Computed values

[DFT-PBE] tetragonal ZnNa2 (space group I4/mcm, tetragonal), (1 0 1) facet, thickness t = 11.2 Å: calculated electronic band gap = 0.00 eV
[HSEsol] trigonal Mo3TiCN3 (space group P3m1, trigonal): calculated electronic band gap = 0.00 eV